Relaxed structures from a DFT study of these cases:
- an In vacancy with added 2 H near the interface of amorphous HfO2 on amorphous In2O3
- an In vacancy near the interface of amorphous HfO2 on amorphous In2O3

They can include metastable forms and reference structures, such as a clean host or a free molecule. Learned potentials proposed many of the starting structures, and made any amorphous part.

A periodic cell (H2Hf40In51O158, charge -1), relaxed in r2SCAN:
251
Lattice="11 0 0 0 11 0 0 0 26.2338" pbc="T T T"
O 10.916 9.508 0.021
Hf 5.425 5.589 0.25
Hf 7.727 8.216 0.212
O 5.896 9.524 0.181
O 9.534 7.185 0.262
O 0.008 4.609 0.38
O 1.101 0.858 0.549
In 9.857 0.256 0.607
O 3.82 6.621 0.649
O 7.755 0.894 0.718
In 1.754 5.793 0.757
O 2.728 3.745 0.982
O 2.855 9.707 1.121
In 5.753 0.41 1.334
In 0.777 2.941 1.385
O 3.796 1.328 1.56
In 4.439 8.429 1.618
O 8.696 9.391 1.658
O 9.923 2.017 1.841
O 6.506 7.408 1.756
In 7.958 2.933 2.006
O 5.567 4.731 2.032
In 10.686 8.404 1.96
O 1.473 7.367 2.219
In 2.157 0.183 2.448
O 6.109 2.104 2.577
In 4.192 3.169 2.636
O 1.014 4.828 2.847
O 8.267 4.814 2.945
O 5.621 10.136 3.051
O 0.217 10.239 3.094
O 1.379 1.991 3.261
In 7.468 9.124 3.309
In 6.517 5.986 3.439
In 10.151 5.379 3.628
O 4.284 7.567 3.566
O 9.908 7.485 3.744
In 10.288 1.442 3.868
In 2.391 6.528 3.883
O 8.263 2.06 4.03
O 3.489 4.609 4.145
In 6.336 0.986 4.46
O 4.274 2.104 4.528
O 2.703 10.539 4.458
In 1.584 3.654 4.62
O 7.112 7.607 4.616
O 10.44 3.455 4.695
O 7.944 10.487 4.789
In 4.3 9.063 5.084
In 0.849 9.647 5.09
O 6.425 5.02 5.355
O 2.292 8.084 5.443
In 8.305 3.578 5.523
O 1.254 5.612 5.571
O 10.713 0.49 5.65
O 9.242 5.483 5.712
In 8.931 7.508 5.716
In 4.806 3.735 5.766
O 5.109 10.87 5.948
In 3.18 0.93 6.017
O 6.652 2.409 6.114
O 1.789 2.591 6.412
O 10.373 8.882 6.447
In 8.997 10.56 6.564
O 4.732 8.038 6.911
In 10.785 4.873 7.051
In 6.044 6.323 7.098
In 2.641 6.697 7.064
O 4.202 5.213 7.188
O 9.619 3.029 7.348
O 4.201 2.329 7.37
O 7.599 7.813 7.356
In 0.333 1.538 7.51
O 1.876 10.852 7.463
In 5.954 1.21 7.664
O 7.428 10.723 7.891
O 1.62 5.001 8.145
O 10.147 0.037 8.341
O 10.235 6.491 8.275
O 7.307 5.027 8.446
In 2.947 3.51 8.505
In 5.953 9.196 8.458
In 0.337 9.135 8.55
O 1.802 7.644 8.705
O 4.655 10.872 8.863
In 8.374 6.918 9.109
O 1.518 2.065 9.334
In 8.651 3.316 9.285
O 5.931 7.261 9.28
O 6.585 2.252 9.398
In 2.656 0.23 9.488
O 9.581 8.804 9.681
O 10.477 4.208 9.785
In 0.715 5.939 9.795
In 8.705 10.778 9.944
In 6.026 4.427 10.078
H 3.003 7.34 10.07
O 4.027 4.036 10.158
H 5.597 7.092 10.188
O 1.344 9.908 10.37
O 6.777 10.001 10.374
O 9.362 1.72 10.645
In 5.649 0.752 10.68
O 3.261 7.269 11.014
In 0.32 2.817 11.08
O 7.782 4.091 11.083
O 8.29 6.93 11.123
O 3.662 0.917 11.242
O 1.584 4.694 11.522
O 0.433 7.099 11.508
O 5.595 5.826 11.6
In 9.717 8.264 11.789
In 3.607 5.283 11.919
In 1.93 8.624 11.895
O 8.939 10.205 12.072
O 6.693 1.094 12.413
In 8.197 2.64 12.425
In 7.132 6.625 12.742
O 1.033 1.646 12.768
O 10.182 3.656 12.831
In 3.128 2.027 12.893
In 0.051 5.523 12.997
O 4.363 3.616 13.144
O 6.028 8.467 13.236
In 7.107 10.219 13.217
O 0.306 9.129 13.298
O 9.422 6.997 13.538
O 3.216 8.999 13.492
In 10.219 10.859 13.579
O 9.211 1.603 14.005
O 3.915 6.065 14.095
O 7.101 3.394 14.191
O 1.451 4.066 14.283
O 3.647 0.919 14.567
Hf 0.131 2.648 14.554
O 6.585 6.022 14.634
Hf 4.569 8.033 14.706
O 8.813 9.44 14.683
In 2.208 10.353 14.732
Hf 5.351 4.269 14.804
O 0.741 6.485 14.754
O 6.861 0.326 15.15
O 0.497 0.534 15.15
Hf 10.407 7.995 15.17
Hf 2.39 5.509 15.497
Hf 7.911 2.192 15.628
O 9.655 3.618 15.642
O 1.198 8.831 15.74
O 3.553 3.846 15.918
O 6.212 8.427 15.888
O 3.846 9.714 16.056
Hf 4.897 0.585 16.19
O 5.869 2.566 16.302
O 9.187 6.518 16.301
O 3.377 7.168 16.314
Hf 7.117 6.804 16.519
Hf 8.054 10.06 16.522
O 9.133 0.802 16.581
O 0.889 2.452 16.59
O 5.682 5.304 16.746
O 10.016 9.324 16.92
Hf 9.388 4.706 17.286
Hf 0.103 0.763 17.381
O 1.74 5.072 17.374
Hf 2.31 8.528 17.367
O 8.035 3.203 17.491
O 6.224 10.701 17.494
O 3.635 1.145 17.615
Hf 2.557 3.13 17.635
O 7.818 8.343 17.815
O 1.504 10.395 17.905
Hf 6.233 3.944 18.029
O 0.682 7.491 18.141
O 7.641 5.581 18.282
O 4.386 3.408 18.564
O 10.61 4.447 18.787
Hf 9.936 8.6 18.83
O 8.468 10.377 18.808
O 1.498 1.672 18.948
O 10.085 1.55 19.02
Hf 6.561 9.655 19.138
O 3.184 9.022 19.214
Hf 2.919 0.14 19.373
Hf 1.212 5.83 19.368
O 5.825 7.813 19.406
O 2.124 3.893 19.635
O 3.157 6.253 19.601
O 9.08 7.152 19.905
O 4.96 10.717 19.912
Hf 0.243 2.923 20.122
O 6.112 4.461 20.107
Hf 7.144 6.388 20.235
O 10.492 9.887 20.262
Hf 8.946 0.59 20.407
Hf 4.077 3.651 20.527
O 7.203 1.786 20.57
Hf 4.029 7.649 20.552
O 0.522 7.419 20.672
O 3.654 1.689 20.796
O 7.189 10.224 21.052
O 0.294 4.917 21.188
O 1.933 10.728 21.211
O 9.587 2.478 21.317
O 8.426 5.12 21.309
Hf 5.63 0.759 21.537
O 5.492 6.648 21.583
Hf 7.447 3.467 21.82
Hf 9.9 6.526 21.847
Hf 0.857 9.088 21.757
O 1.097 2.466 21.987
O 3.209 4.723 21.978
O 7.821 7.591 21.976
O 2.788 8.017 22.093
O 5.376 2.832 22.152
O 9.331 0.117 22.354
O 10.024 8.52 22.653
O 4.264 10.898 22.714
Hf 2.49 1.052 22.813
Hf 8.059 9.554 22.873
Hf 1.32 4.447 23.026
O 6.484 4.753 23.222
Hf 10.249 1.774 23.26
O 0.582 6.429 23.274
Hf 6.594 6.764 23.429
O 6.795 0.295 23.486
O 8.226 2.736 23.474
Hf 4.451 4.398 23.609
O 6.198 8.796 23.642
O 0.826 0.572 23.788
O 2.997 2.819 23.811
O 1.174 9.007 23.85
O 9.099 6.301 23.89
O 10.748 3.649 23.994
O 4.658 6.402 24.138
Hf 2.657 7.299 24.07
O 2.537 5.235 24.463
Hf 5.063 10.289 24.529
Hf 10.487 7.878 24.711
O 8.616 9.047 24.799
O 3.158 0.427 24.852
O 3.555 8.919 24.899
O 9.387 1.096 24.988
Hf 7.465 1.768 25.085
In 9.415 4.773 25.318
O 5.502 1.162 25.53
O 4.955 3.907 25.52
O 6.908 6.579 25.514
O 1.3 7.363 25.647
Hf 1.832 10.078 25.582
In 3.533 2.253 25.862
O 7.902 3.562 26.135

A periodic cell (H2Hf40In51O158, charge -1), relaxed in r2SCAN:
251
Lattice="11 0 0 0 11 0 0 0 26.2338" pbc="T T T"
O 10.887 9.496 0.015
Hf 7.722 8.147 0.213
O 5.844 9.479 0.24
Hf 5.549 5.506 0.324
O 9.525 7.151 0.254
O 0.005 4.58 0.392
O 3.871 6.484 0.538
In 9.85 0.248 0.621
O 1.077 0.849 0.56
In 1.793 5.724 0.614
O 7.746 0.854 0.727
O 2.728 3.699 0.993
O 2.802 9.695 1.11
In 5.743 0.358 1.383
In 0.77 2.935 1.426
In 4.336 8.321 1.439
O 3.791 1.289 1.59
O 6.49 7.22 1.65
O 8.666 9.329 1.674
O 9.905 2.002 1.869
In 10.71 8.352 1.925
In 7.941 2.911 2.048
O 5.587 4.63 2.099
O 1.5 7.29 2.091
In 2.126 0.174 2.448
O 6.115 2.039 2.611
In 4.19 3.09 2.698
O 1.027 4.798 2.891
O 8.304 4.806 2.93
O 0.194 10.222 3.071
O 5.63 10.162 3.194
O 1.383 1.986 3.285
In 7.491 9.175 3.35
In 6.552 5.944 3.439
O 4.254 7.521 3.401
In 10.169 5.367 3.663
In 2.359 6.466 3.796
O 10.014 7.485 3.765
In 10.28 1.437 3.892
O 8.248 2.055 4.083
O 3.5 4.53 4.178
O 7.171 7.578 4.54
O 2.679 10.596 4.485
In 6.35 0.979 4.561
O 4.37 2.02 4.628
O 10.425 3.429 4.706
In 1.56 3.641 4.684
In 4.236 9.078 4.845
O 7.914 10.478 4.899
In 0.804 9.637 5.061
O 2.244 8.079 5.257
O 6.468 4.995 5.381
In 8.366 3.573 5.591
O 1.261 5.61 5.584
O 10.707 0.513 5.682
O 9.277 5.505 5.735
In 8.967 7.531 5.705
In 4.826 3.733 5.8
In 3.217 0.888 6.134
O 5.09 10.698 6.124
O 6.721 2.388 6.224
O 1.848 2.587 6.451
O 10.337 8.951 6.452
O 4.652 7.946 6.621
In 8.974 10.606 6.655
In 2.677 6.75 6.961
In 6.062 6.356 7.084
In 10.784 5.037 7.189
O 4.243 5.223 7.212
O 7.563 7.907 7.248
O 4.24 2.358 7.422
O 9.649 3.162 7.429
In 0.338 1.611 7.53
O 1.879 10.914 7.567
In 6.024 1.405 7.9
In 5.678 9.377 7.917
O 7.373 10.773 8.03
O 1.678 5.074 8.153
O 10.208 6.66 8.335
O 10.102 0.168 8.379
In 2.968 3.556 8.538
O 1.756 7.796 8.454
O 7.32 5.21 8.566
In 0.31 9.229 8.564
O 4.695 0.004 8.995
In 8.343 7.197 9.113
O 5.842 7.613 9.086
O 1.504 2.129 9.357
In 8.71 3.599 9.378
In 2.645 0.284 9.603
O 6.649 2.487 9.578
O 9.527 8.976 9.68
In 1.045 6.147 9.821
O 10.547 4.425 9.853
H 5.383 7.471 9.931
In 8.629 10.928 9.988
In 6.015 4.598 10.142
O 4.067 4.002 10.2
O 1.352 9.904 10.427
O 9.312 1.928 10.656
In 5.556 1.035 10.889
O 2.87 6.943 10.887
O 6.777 10.362 10.867
In 0.323 2.892 11.066
O 7.96 7.364 11.113
O 7.805 4.419 11.317
O 3.555 1.085 11.359
O 0.247 7.114 11.464
O 1.595 4.572 11.639
O 5.555 5.988 11.628
In 9.62 8.35 11.81
In 3.598 5.305 11.941
In 1.934 8.485 11.851
O 9.099 10.379 12.051
H 5.652 8.672 12.272
In 8.253 2.767 12.479
O 6.639 1.453 12.598
In 7.392 6.159 12.664
O 0.9 1.582 12.762
O 10.194 3.682 12.904
In 0.047 5.542 12.903
In 2.968 2.209 13.039
O 4.431 3.629 13.147
In 7.214 10.476 13.089
O 5.956 8.746 13.189
O 0.28 9.064 13.301
In 10.446 10.977 13.44
O 9.358 6.895 13.465
O 3.216 8.876 13.476
O 9.211 1.595 14.031
O 3.859 6.02 14.124
O 7.213 3.636 14.298
O 1.593 3.879 14.287
O 6.416 6.214 14.54
O 3.614 0.923 14.56
Hf 0.11 2.642 14.614
O 8.817 9.419 14.619
O 0.697 6.395 14.716
Hf 4.584 7.95 14.732
In 2.254 10.297 14.7
Hf 5.337 4.324 14.806
O 6.872 0.352 15.123
Hf 10.399 8.024 15.097
O 0.548 0.522 15.17
Hf 2.355 5.477 15.49
Hf 7.91 2.209 15.622
O 9.684 3.626 15.686
O 1.201 8.785 15.708
O 6.246 8.482 15.81
O 3.578 3.86 15.957
O 3.85 9.688 16.046
Hf 4.898 0.586 16.16
O 9.162 6.508 16.245
O 5.869 2.568 16.272
O 3.373 7.141 16.313
Hf 8.058 10.054 16.44
Hf 7.137 6.841 16.467
O 9.13 0.809 16.584
O 0.875 2.446 16.631
O 5.718 5.336 16.714
O 10.011 9.299 16.873
Hf 9.375 4.724 17.301
Hf 0.091 0.751 17.385
O 1.715 5.056 17.372
Hf 2.297 8.516 17.354
O 8.029 3.208 17.499
O 6.233 10.711 17.463
O 3.635 1.136 17.601
Hf 2.561 3.119 17.644
O 7.806 8.356 17.766
O 1.487 10.376 17.899
Hf 6.229 3.957 18.006
O 0.675 7.482 18.129
O 7.637 5.603 18.261
O 4.394 3.4 18.565
O 10.596 4.45 18.801
Hf 9.93 8.609 18.805
O 8.487 10.363 18.807
O 10.082 1.547 19.033
O 1.501 1.656 18.964
Hf 6.573 9.668 19.104
O 3.188 9.027 19.184
Hf 2.92 0.138 19.36
Hf 1.207 5.823 19.359
O 5.832 7.83 19.373
O 2.125 3.887 19.633
O 3.152 6.255 19.575
O 9.066 7.177 19.891
O 4.964 10.717 19.901
Hf 0.239 2.917 20.125
O 6.123 4.453 20.087
Hf 7.144 6.39 20.21
O 10.501 9.886 20.248
Hf 8.946 0.581 20.415
Hf 4.088 3.65 20.529
Hf 4.028 7.66 20.51
O 7.207 1.782 20.584
O 0.513 7.409 20.651
O 3.662 1.686 20.791
O 7.188 10.223 21.049
O 0.289 4.903 21.189
O 1.936 10.73 21.21
O 9.585 2.474 21.332
O 8.428 5.121 21.289
Hf 5.627 0.757 21.528
O 5.487 6.643 21.516
Hf 0.852 9.085 21.731
Hf 7.449 3.47 21.823
Hf 9.904 6.518 21.834
O 1.094 2.458 21.991
O 3.2 4.71 21.982
O 7.809 7.582 21.983
O 5.376 2.832 22.148
O 2.79 8.043 22.05
O 9.332 0.108 22.365
O 10.018 8.512 22.638
O 4.265 10.906 22.725
Hf 2.482 1.05 22.815
Hf 8.05 9.546 22.875
Hf 1.32 4.437 23.02
O 6.467 4.764 23.2
O 0.639 6.445 23.222
Hf 10.24 1.774 23.273
Hf 6.514 6.783 23.382
O 6.793 0.298 23.511
O 8.213 2.747 23.496
Hf 4.444 4.391 23.617
O 6.17 8.813 23.635
O 0.824 0.583 23.814
O 3 2.811 23.816
O 1.163 9.024 23.821
O 9.191 6.274 23.888
O 10.75 3.646 23.997
O 4.585 6.424 23.99
Hf 2.637 7.299 24.016
O 2.511 5.222 24.496
Hf 5.045 10.294 24.535
Hf 10.479 7.863 24.685
O 8.59 9.01 24.795
O 3.153 0.423 24.862
O 3.535 8.907 24.909
O 9.378 1.107 25.007
Hf 7.45 1.757 25.101
In 9.408 4.751 25.33
O 6.898 6.55 25.432
O 4.98 3.89 25.516
O 5.497 1.132 25.572
O 1.286 7.366 25.608
Hf 1.796 10.084 25.558
In 3.544 2.241 25.879
O 7.862 3.575 26.17

A periodic cell (H2Hf40In51O158, net moment 1 μB), relaxed in r2SCAN:
251
Lattice="11 0 0 0 11 0 0 0 26.2338" pbc="T T T"
O 7.807 3.652 0
O 10.869 9.492 0
O 9.534 7.132 0.248
Hf 7.716 8.124 0.206
Hf 5.681 5.412 0.348
O 5.83 9.426 0.282
O 0.014 4.569 0.404
In 1.845 5.673 0.493
O 3.969 6.37 0.515
In 9.829 0.235 0.628
O 1.06 0.835 0.57
O 7.727 0.873 0.741
O 2.73 3.665 1.001
O 2.76 9.675 1.101
In 4.248 8.257 1.32
In 5.733 0.319 1.401
In 0.762 2.92 1.439
O 3.784 1.25 1.597
O 6.628 7.084 1.644
O 8.671 9.324 1.655
O 9.905 1.983 1.894
In 10.733 8.284 1.867
O 1.538 7.213 2.018
In 7.937 2.866 2.087
O 5.637 4.546 2.134
In 2.115 0.139 2.451
O 6.112 1.985 2.654
In 4.196 3.041 2.702
O 1.035 4.741 2.922
O 0.202 10.142 3.04
O 8.307 4.683 3.177
O 5.643 10.148 3.237
O 1.375 1.937 3.299
O 4.289 7.484 3.307
In 7.497 9.139 3.316
In 6.531 5.908 3.462
In 2.408 6.383 3.708
In 10.223 5.34 3.753
O 10.04 7.456 3.758
In 10.298 1.395 3.917
O 8.265 1.938 4.102
O 3.515 4.499 4.174
O 7.142 7.563 4.533
O 2.665 10.514 4.495
In 6.356 0.908 4.567
O 4.327 1.97 4.633
In 1.583 3.584 4.686
O 10.434 3.387 4.756
In 4.251 9.024 4.778
O 7.92 10.368 4.927
In 0.774 9.494 4.993
O 2.252 7.971 5.173
O 6.45 4.981 5.404
In 8.335 3.576 5.497
O 1.219 5.532 5.597
O 10.75 0.403 5.677
In 8.919 7.508 5.653
In 4.83 3.668 5.799
O 9.305 5.5 5.865
In 3.198 0.828 6.117
O 5.099 10.667 6.13
O 6.688 2.379 6.182
O 1.837 2.533 6.456
O 10.352 8.829 6.48
O 4.646 7.893 6.55
In 9.014 10.531 6.647
In 2.655 6.669 6.885
In 6.016 6.301 7.103
In 10.827 4.859 7.22
O 4.213 5.153 7.191
O 7.566 7.854 7.28
O 4.221 2.282 7.437
O 9.588 3.019 7.362
In 0.341 1.564 7.526
O 1.895 10.867 7.614
In 6.024 1.329 7.834
In 5.704 9.318 7.849
O 7.413 10.726 8.01
O 1.719 5.04 8.165
O 10.144 0.097 8.382
O 1.697 7.707 8.383
In 3.024 3.536 8.562
O 7.28 5.226 8.562
In 0.427 9.286 8.554
O 10.23 6.294 8.704
O 4.734 10.918 8.983
In 8.33 7.104 9.093
O 5.704 7.572 9.061
In 8.649 3.424 9.285
O 1.523 2.114 9.368
O 6.649 2.369 9.534
In 2.692 0.279 9.604
O 10.558 4.284 9.569
O 9.614 8.842 9.622
H 5.028 7.487 9.757
In 1.256 6.144 9.871
In 8.7 10.881 9.972
O 4.1 4.082 10.213
In 6.076 4.556 10.225
O 1.42 9.866 10.429
O 9.393 1.867 10.621
In 5.643 0.825 10.812
O 6.87 10.126 10.785
O 3.008 6.993 10.91
H 7.228 8.588 10.898
O 7.757 7.717 11.045
In 0.331 2.877 11.064
O 7.95 4.352 11.099
O 3.654 1.029 11.318
O 1.572 4.617 11.517
O 0.343 7.085 11.494
O 5.662 5.837 11.794
In 9.763 8.376 11.754
In 2.018 8.506 11.909
In 3.628 5.314 11.999
O 9.123 10.353 12.022
O 6.738 1.315 12.479
In 8.219 2.824 12.459
O 0.969 1.627 12.768
O 10.196 3.691 12.808
In 0.037 5.543 12.945
In 7.152 6.758 12.86
In 3.049 2.123 12.979
In 7.197 10.356 13.135
O 4.373 3.637 13.188
O 9.264 6.993 13.343
O 6.056 8.616 13.302
O 0.287 9.089 13.297
O 3.245 8.978 13.507
In 10.373 10.972 13.509
O 9.22 1.656 14.004
O 3.833 6.09 14.108
O 7.145 3.595 14.256
O 1.485 4.052 14.252
O 3.638 0.95 14.579
Hf 0.123 2.681 14.588
O 8.828 9.509 14.613
O 6.346 6.252 14.715
O 0.624 6.471 14.73
Hf 4.651 8.043 14.732
In 2.252 10.351 14.74
Hf 5.318 4.354 14.843
O 6.865 0.381 15.138
Hf 10.382 8.085 15.123
O 0.542 0.562 15.165
Hf 2.334 5.555 15.491
Hf 7.904 2.229 15.606
O 9.676 3.678 15.628
O 1.184 8.833 15.711
O 3.531 3.918 15.938
O 6.268 8.546 15.955
O 3.862 9.729 16.065
Hf 4.906 0.62 16.192
O 9.088 6.551 16.228
O 5.856 2.598 16.29
O 3.368 7.181 16.33
Hf 8.041 10.087 16.482
O 9.135 0.837 16.568
O 0.876 2.496 16.599
Hf 7.081 6.87 16.611
O 5.686 5.314 16.806
O 9.983 9.303 16.867
Hf 9.378 4.756 17.265
Hf 0.088 0.813 17.391
O 1.689 5.1 17.367
Hf 2.288 8.544 17.356
O 8.048 3.236 17.463
O 6.244 10.779 17.509
O 3.619 1.171 17.608
Hf 2.547 3.174 17.644
O 7.847 8.386 17.859
O 1.459 10.418 17.896
Hf 6.243 3.939 18.051
O 0.652 7.515 18.114
O 7.656 5.597 18.308
O 4.38 3.42 18.571
O 10.581 4.478 18.786
Hf 9.915 8.635 18.82
O 8.481 10.423 18.806
O 1.481 1.708 18.949
O 10.066 1.589 19.04
Hf 6.57 9.697 19.132
O 3.165 9.073 19.171
Hf 1.185 5.858 19.35
O 5.822 7.843 19.33
Hf 2.902 0.178 19.356
O 2.111 3.928 19.635
O 3.126 6.299 19.558
O 9.066 7.201 19.92
O 4.943 10.724 19.924
Hf 0.217 2.958 20.128
O 6.108 4.466 20.118
Hf 7.14 6.412 20.225
O 10.476 9.924 20.262
Hf 8.94 0.612 20.427
Hf 4.07 3.674 20.533
Hf 4.015 7.702 20.477
O 7.188 1.809 20.592
O 0.5 7.444 20.635
O 3.651 1.71 20.793
O 7.182 10.249 21.062
O 0.267 4.927 21.188
O 1.915 10.771 21.204
O 8.416 5.141 21.301
O 9.566 2.502 21.351
Hf 5.611 0.783 21.536
O 5.469 6.689 21.486
Hf 0.839 9.117 21.717
Hf 7.432 3.497 21.839
Hf 9.899 6.536 21.834
O 1.08 2.485 21.991
O 3.183 4.732 21.99
O 7.794 7.601 22.001
O 2.785 8.097 22.022
O 5.356 2.849 22.169
O 9.316 0.136 22.386
O 10.011 8.531 22.636
O 4.252 10.927 22.736
Hf 2.46 1.071 22.815
Hf 8.051 9.564 22.888
Hf 1.309 4.451 23.014
O 6.438 4.801 23.19
O 0.673 6.478 23.189
Hf 10.221 1.802 23.29
Hf 6.449 6.823 23.361
O 6.784 0.334 23.534
O 8.193 2.798 23.534
Hf 4.429 4.4 23.624
O 6.158 8.85 23.64
O 0.803 0.614 23.825
O 2.983 2.824 23.821
O 1.162 9.057 23.804
O 9.245 6.278 23.895
O 4.53 6.451 23.919
O 10.747 3.67 24.007
Hf 2.619 7.325 23.97
O 2.49 5.231 24.519
Hf 5.025 10.31 24.533
Hf 10.48 7.875 24.669
O 8.59 9.012 24.797
O 3.134 0.428 24.861
O 3.529 8.904 24.928
O 9.354 1.149 25.034
Hf 7.422 1.779 25.114
In 9.41 4.766 25.35
O 6.885 6.561 25.387
O 5.002 3.856 25.502
Hf 1.769 10.096 25.548
O 5.482 1.107 25.603
O 1.293 7.386 25.589
In 3.541 2.229 25.88

A periodic cell (H2Hf40In51O158, net moment 1 μB), relaxed in r2SCAN:
251
Lattice="11 0 0 0 11 0 0 0 26.2338" pbc="T T T"
O 10.899 9.525 0.027
Hf 5.429 5.604 0.227
Hf 7.709 8.2 0.227
O 5.853 9.535 0.234
O 9.519 7.217 0.3
O 10.944 4.598 0.4
O 1.076 0.882 0.542
In 9.83 0.257 0.631
O 3.764 6.584 0.552
O 7.739 0.881 0.729
In 1.713 5.757 0.748
O 2.695 3.738 0.978
O 2.797 9.749 1.13
In 5.73 0.413 1.367
In 0.747 2.929 1.355
In 4.333 8.387 1.48
O 3.779 1.34 1.575
O 6.41 7.343 1.667
O 8.641 9.383 1.697
O 9.895 2.02 1.86
In 10.671 8.418 1.941
In 7.934 2.925 1.999
O 5.518 4.715 2.009
O 1.463 7.388 2.155
In 2.124 0.223 2.457
O 6.097 2.105 2.601
In 4.18 3.156 2.656
O 8.255 4.821 2.896
O 0.997 4.871 2.856
O 0.163 10.296 3.077
O 5.582 10.22 3.179
O 1.353 2.037 3.255
In 7.419 9.199 3.344
In 6.505 5.975 3.369
O 4.209 7.581 3.452
In 10.115 5.414 3.591
In 2.33 6.543 3.834
O 9.971 7.532 3.765
In 10.273 1.483 3.883
O 8.238 2.072 4.064
O 3.47 4.579 4.146
In 6.316 1.014 4.534
O 7.107 7.586 4.529
O 2.635 10.635 4.496
O 4.322 2.05 4.598
In 1.548 3.682 4.625
O 10.409 3.5 4.719
In 4.184 9.114 4.897
O 7.855 10.491 4.91
In 0.759 9.685 5.056
O 6.392 5.01 5.306
O 2.208 8.139 5.336
In 8.302 3.612 5.53
O 9.177 5.554 5.643
O 1.248 5.657 5.552
O 10.682 0.573 5.69
In 8.925 7.594 5.679
In 4.752 3.767 5.771
In 3.179 0.947 6.123
O 5.042 10.725 6.117
O 6.666 2.439 6.179
O 1.806 2.641 6.414
O 10.303 8.999 6.46
In 8.955 10.676 6.645
O 4.61 7.975 6.719
In 6.043 6.385 6.932
In 10.73 5.03 6.992
In 2.613 6.791 7.014
O 4.182 5.276 7.194
O 7.487 7.969 7.192
O 4.194 2.425 7.41
O 9.59 3.222 7.442
In 0.307 1.696 7.533
O 1.862 10.975 7.586
In 6.014 1.518 7.897
In 5.696 9.485 7.868
O 7.383 10.893 8.023
O 1.55 5.088 8.129
O 10.02 6.525 8.267
O 10.1 0.235 8.385
In 2.938 3.66 8.528
O 7.173 5.356 8.537
O 1.607 7.771 8.516
In 0.358 9.397 8.552
O 4.711 0.141 8.991
In 8.228 7.306 9.074
O 1.478 2.221 9.357
In 8.665 3.645 9.409
O 5.962 8.096 9.386
In 2.677 0.427 9.597
O 6.648 2.583 9.569
In 0.659 6.154 9.683
O 9.572 8.992 9.656
O 10.441 4.45 10.041
In 8.652 10.956 10.011
In 5.986 4.686 10.15
O 4.041 4.064 10.191
H 6.149 8.621 10.191
O 1.406 10.01 10.387
O 9.3 1.951 10.677
H 4.027 7.397 10.662
O 6.77 10.367 10.845
In 5.579 1.087 10.88
O 3.131 7.131 10.928
In 0.327 2.895 11.126
O 8.065 7.352 11.104
O 7.754 4.449 11.348
O 3.579 1.149 11.373
O 0.407 7.18 11.45
O 1.588 4.689 11.606
O 5.503 6.01 11.66
In 9.702 8.365 11.8
In 1.962 8.625 11.812
In 3.579 5.257 11.983
O 9.088 10.357 12.072
In 8.264 2.801 12.511
O 6.668 1.442 12.588
In 7.32 6.296 12.661
O 0.923 1.579 12.783
In 0.065 5.572 12.898
O 10.223 3.7 12.95
In 7.147 10.425 13.04
In 2.99 2.193 13.096
O 4.474 3.611 13.167
O 0.392 9.106 13.294
O 9.415 6.931 13.448
O 6.116 8.611 13.352
O 3.273 8.941 13.418
In 10.363 10.905 13.576
O 3.751 6.078 14.036
O 9.252 1.605 14.053
O 1.669 3.845 14.258
O 7.273 3.552 14.363
O 6.356 6.122 14.535
O 3.654 0.878 14.57
Hf 0.157 2.629 14.612
Hf 4.576 7.938 14.612
O 8.998 9.437 14.655
In 2.253 10.283 14.684
Hf 5.407 4.206 14.841
O 0.704 6.325 14.771
O 6.945 0.297 15.112
O 0.586 0.519 15.209
Hf 10.433 7.954 15.16
Hf 2.404 5.443 15.488
O 6.417 8.501 15.549
Hf 7.974 2.116 15.668
O 9.731 3.546 15.745
O 1.223 8.786 15.747
O 3.624 3.818 15.953
O 3.901 9.632 16.029
Hf 4.944 0.553 16.167
O 9.114 6.391 16.193
O 5.903 2.502 16.283
O 3.463 7.096 16.307
Hf 7.14 6.749 16.423
Hf 8.09 9.954 16.454
O 9.211 0.69 16.62
O 0.957 2.459 16.628
O 5.759 5.245 16.731
O 9.892 8.92 16.969
Hf 9.387 4.671 17.326
Hf 2.428 8.508 17.333
Hf 0.166 0.79 17.414
O 1.82 5.027 17.399
O 8.067 3.135 17.547
O 6.302 10.745 17.468
O 3.623 1.049 17.584
Hf 2.629 3.089 17.652
O 7.392 8.319 17.653
O 1.38 10.276 18.015
Hf 6.286 3.903 18.056
O 0.855 7.422 18.125
O 7.666 5.573 18.278
O 4.46 3.303 18.586
O 10.658 4.444 18.79
O 8.571 10.187 18.833
O 10.102 1.545 19.029
O 1.535 1.633 18.973
Hf 10.249 8.601 18.968
Hf 6.593 9.661 19.112
O 3.257 8.996 19.197
Hf 1.304 5.788 19.346
Hf 2.949 0.108 19.398
O 2.177 3.852 19.637
O 3.243 6.2 19.644
O 5.846 7.867 19.561
O 9.091 7.253 19.84
O 4.995 10.753 19.888
Hf 0.268 2.914 20.127
O 6.151 4.468 20.101
Hf 7.173 6.408 20.223
Hf 8.979 0.544 20.409
O 10.579 9.981 20.388
Hf 4.124 3.649 20.536
O 7.242 1.79 20.568
O 0.514 7.509 20.603
Hf 4.058 7.627 20.607
O 3.673 1.682 20.822
O 7.213 10.242 21.05
O 0.341 4.944 21.164
O 2.017 10.694 21.244
O 9.617 2.475 21.323
O 8.474 5.143 21.284
Hf 5.661 0.768 21.525
O 5.504 6.582 21.614
Hf 7.497 3.474 21.812
Hf 9.927 6.555 21.837
Hf 0.908 9.106 21.836
O 1.119 2.465 21.989
O 3.229 4.707 21.98
O 7.844 7.59 21.971
O 5.417 2.843 22.139
O 2.8 8.005 22.14
O 9.308 0.139 22.382
O 10.034 8.535 22.675
O 4.301 10.907 22.724
Hf 2.533 1.07 22.811
Hf 8.058 9.562 22.884
Hf 1.342 4.462 23.005
O 6.533 4.744 23.234
O 0.608 6.456 23.219
Hf 10.269 1.771 23.265
Hf 6.616 6.758 23.424
O 6.811 0.293 23.512
O 8.254 2.743 23.483
Hf 4.485 4.404 23.6
O 6.192 8.794 23.648
O 0.851 0.549 23.771
O 3.037 2.823 23.807
O 9.139 6.297 23.889
O 1.182 8.999 23.903
O 10.778 3.651 23.986
Hf 2.665 7.293 24.128
O 4.685 6.395 24.164
O 2.545 5.231 24.451
Hf 5.066 10.299 24.538
Hf 10.47 7.874 24.727
O 8.592 9.039 24.813
O 3.171 0.448 24.852
O 9.407 1.11 25.008
O 3.549 8.931 24.959
Hf 7.47 1.754 25.082
In 9.393 4.723 25.277
O 4.969 3.906 25.513
O 6.947 6.556 25.492
O 5.506 1.159 25.551
O 1.245 7.298 25.639
Hf 1.806 10.143 25.573
In 3.554 2.278 25.863
O 7.884 3.547 26.133
